Computed values

We ran CCSD(T)//ωB97X-D3(BJ) on the gas-phase ion-pair formation e⁻ + BCl3(NHMe2) → BCl2(NHMe2)⁺ + Cl⁻ + e⁻ (remark: not checked against measurements) and found that its thermochemical onset at 0 K is 6.68 eV. When gaseous TiCl3(NH2)⁺ (doublet, cation of: amidotrichlorotitanium) is calculated with ωB97X-D3(BJ), the ZPE is 0.777 eV, the smallest harmonic wavenumber is 67 cm⁻¹ and the ω$_{max}$ (harmonic) is 3533 cm⁻¹. When the post-reactive complex in the gas-phase abstraction reaction of ReF$_{6}$ with SiH$_{3}$ to give ReF$_{5}$ and SiH$_{3}$F (on the triplet surface) is calculated with PW6B95-D3(BJ)//ωB97X-D3(BJ) (remark: not checked against measurements; strong spin-orbit coupling is left out), the H(298 K) − ΣH(free reactants, 298 K) is -309.5 kJ mol⁻¹. When SiHCl$_{3}$ + SiH$_{3}$ → SiHCl$_{2}$ + SiH$_{3}$Cl (abstraction, gas phase) is calculated with r²SCAN-D4//ωB97X-D3(BJ) (remark: the same calculation in ωB97M-V missed its lab check on activation energies), the activation enthalpy ΔH‡ at 298 K for the doublet pathway from isolated reactants is 64.5 kJ mol⁻¹. We ran r²SCAN+rVV10 on the reaction HfCpCl3 → Hf(C5H5)Cl2* + Cl* (HfCpCl3 = trichloro(cyclopentadienyl)hafnium) at a full inhibitor layer of aniline (bound by aniline → C6H6N* + ½ H2; 1.9 per nm²) on clean (0001) surface of ruthenium (slab cell with a surface area of 1.57 nm²) (remark: an unconfirmed saddle; the inhibitors move aside, over an unknown barrier) and found that its q$_{B}$(reacting Hf, TS) from Bader charge analysis is 2.04 e and its q$_{B}$(reacting Cl, TS) from Bader charge analysis is -0.62 e. When an In atom (with a share of the trapped electrons; neighbours O at 2.16, 2.30, 2.33 and 2.42 Å; nearest metal Zn at 2.66 Å; 3.46 Å from the defect) at interstitial H (charge -1; as a hydroxyl; nearest metals Zn at 2.3 Å, Zn at 2.6 Å, Zn at 2.6 Å, In at 2.7 Å and Zn at 2.9 Å) in amorphous InGaZnO$_{4}$ generated with a cooling rate of 3 K/ps is calculated with LAK on r²SCAN geometries (remark: such values missed their lab check, which had only other elements; a learned potential made the glass; metals trap two of the electrons, and in HSE06 such forms are almost never as stable as charge +1; includes a lasting rearrangement of the glass), the QCC C_Q for In-115 is -311 MHz and the quadrupole asymmetry parameter η is 0.26. We ran rev-vdW-DF2 on a single F adatom on 1L-WSe$_{2}$ (remark: not checked against measurements) and found that its E$_{ad}$, free-atom reference (negative for exothermic adsorption) is -1.903 eV. When a Ga atom (bonded to 4 O; to 5 O without the defect; 2.25 Å from the defect) at an O vacancy holding two H (charge +2; as one H on metal and a hydroxyl; the missing O was bonded to 2 In, 1 Ga and 1 Zn; nearest metals In at 2.0 Å, In at 2.2 Å, Ga at 2.2 Å, Zn at 2.9 Å and Ga at 3.4 Å) in a-InGaZnO (In:Ga:Zn = 3:1:2) is calculated with r2SCAN (remark: such values missed their lab check; a learned potential made the glass), the C_Q(⁷¹Ga) is 11.7 MHz and the quadrupole asymmetry parameter η is 0.45. We ran PBEsol ΔSCF on r²SCAN+rVV10 geometries on a Cl atom (in Cl3Mo; bonded to Mo, and to 3 W of the surface) of the adsorbed product of the step MoCl4* → MoCl3* + Cl* (earlier: MoCl5 dissociates at its bond to Cl) on pristine tungsten (110) substrate (adsorption density 0.88 nm⁻²) (remark: not checked against measurements; the product may have lower forms) and found that its chemical shift of the chlorine 2p3/2 binding energy relative to chlorine bonded to hydrogen in HCl vapour, corrected by adding the work function of the adsorbate-free surface is -2.56 eV. We ran ωB97M-V//ωB97X-D3(BJ) on the gas-phase dissociative electron attachment e⁻ + OsF → Os⁻ + F (remark: not checked against measurements; includes a large, rough spin-orbit shift) and found that its thermochemical onset at 0 K is 3.62 eV. We ran one-shot HSE06 on r²SCAN+rVV10 orbitals and geometries on a free-standing slab model of the (011) surface of polar orthorhombic Pmn2_1 HfO$_{2}$ containing 5 cation layers (indexed to lattice parameters 3.4, 5.1 and 3.8 Å, clean slab, sides designated by its bulk-truncated polarization) (remark: not checked against measurements; the film left that phase as it relaxed, and what it became depends on the search) and found that its surface excess energy per unit area relative to the parent crystal, averaged over both sides is 0.736 J m⁻² and its relative energy with the bulk monoclinic (P21/c) phase set to zero is 335.8 meV per cation. We ran r²SCAN+rVV10 on the etch step (*Si)2(*SiH)SiF + H2O(g) → (*Si)(*SiH)SiF(OH) + *SiH (H2O breaking the Si-Si back bond) on Si(100)-(2×1), with one H on each dimer atom (1.18 nm² cell) (remark: this method missed its lab check on barriers) and found that its intrinsic activation energy (relative to the adsorbed reactant) is 1.40 eV, its energy of the transition state relative to the isolated reactants is 1.05 eV, its energy barrier for the back reaction is 1.49 eV and its overall barrier height, max(E$_{j}$ − E$_{i}$) for state j after state i is 1.40 eV.